a single Bi adatom on bare GaAs(110) | transition-state theory on rev-vdW-DF2 with r2SCAN+rVV10's prefactor (remark: the same calculation in r2SCAN+rVV10 missed its lab check on barriers) | hop frequency per pathway in the second easiest direction at 25 °C 6.2e-09 s⁻¹ | hop frequency per pathway in the second easiest direction at 100 °C 8.6e-05 s⁻¹ | hop frequency per pathway in the second easiest direction at 250 °C 4.5 s⁻¹ | hop frequency per pathway in the second easiest direction at 400 °C 1900 s⁻¹
H abstraction from adsorbed AlH₃(N(CH₃)₃), giving AlH₂(N(CH₃)₃)* + H*, on Al-terminated Ni₂Al₃(10-11) | RPBE//rev-vdW-DF2 | E_a from the adsorbed reactant 0.41 eV | apparent activation energy relative to the gas-phase reactant -0.89 eV
CH₃CH(CH₃)OH* → CH₃CH(CH₃)O* + H* on Rh(111) with 2.5 Me-amd per nm², 1.57 nm² cell, Me-amd: N,N'-dimethylacetamidinate | harmonic transition-state theory on r2SCAN+rVV10//rev-vdW-DF2 (remark: the same calculation in rev-vdW-DF2 missed its lab check on clean surfaces' barriers; the slab's lower magnetic state isn't used; may be too fast, as any rise to the separated fragments isn't counted) | log10(k_f/s⁻¹) at 200 °C 7.2 | log10(k_f/s⁻¹) at 300 °C 8.0 | log10(k_f/s⁻¹) at 400 °C 8.6
interstitial H near the interface of non-crystalline Al₂O₃ on β-Ga₂O₃(-201), 4.3 Å into the β-Ga2O3 from interface 1, bonded to 1 O at charge +1, bonded to 2 Ga at charge -1 | TASK (remark: one site in one model; the same calculation in HSE06 missed its lab check) | defect transition energy (+1/-1) measured upward from the top of the β-Ga₂O₃ valence band 3.78 eV
vitreous InGaZnO₄, reaction Ga-O + H2O → Ga-OH + H-O of one molecule with one Ga-O bond, at one 1.84 Å bond picked as typical, with the attacked Ga bonded to 4 O, and the leaving O to 2 Ga and 1 Zn at angles of 118° and 122° to the bond | rev-vdW-DF2 on r2SCAN+rVV10 geometries (remark: barely checked against measurements; a learned potential made the glass; other bonds change too; probably about 0.2 eV too low, to judge by coupled cluster on molecules; the search is unsure in glasses with a metal; the attacked bond doesn't fully break; includes a lasting rearrangement of the glass) | TS energy (relative to the isolated molecule and bare glass) 1.55 eV
Si(100)-(2×1), with one H on each dimer atom, band of the symmetric C-H stretch of CH3 bonded to C (mixed with the antisymmetric C-H stretch of CH3 bonded to O; 2 modes per cell) at the reacting site after the step Si-H* + Hf(MeCp)2Me(OMe) → Si-Hf(MeCp)2(OMe)* + CH4, 1.2 nm² cell | r2SCAN+rVV10 (remark: the product may have lower forms) | average interatomic distance in the bonds that stretch 1.094 angstrom | longitudinal Cartesian force constant between the bonded atoms 29.6 eV/Å²
V_O–S complex near the a-SiO₂/1L-MoS₂ interface, 1.8 Å into the amorphous SiO2 from interface 1 | HISS (remark: one site in one model; not checked against measurements) | binding energy E_b referenced to an isolated S atom, positive for a bound state, with the defect charge unchanged at 0 5.41 eV | binding energy (positive if bound) relative to a free S atom, Fermi level at mid-gap of monolayer MoS₂ 5.41 eV | energy to remove the bound S as a free atom, with E_F at the CBM of monolayer MoS₂ 5.41 eV
B on Si's site with added H near the interface of pseudomorphic Si0.75Ge0.25 on Si(001), 7.5 Å into the Si from interface 1 | r²SCAN (remark: one site in one model; one charge is only metastable; the passivant doesn't stay bonded at the defect; the same calculation in HSE06 missed its lab check) | (0/-1) charge transition level above the VBM of Si₀.₇₅Ge₀.₂₅ 1.41 eV | (0/-2) charge transition level above the VBM of Si₀.₇₅Ge₀.₂₅ 0.84 eV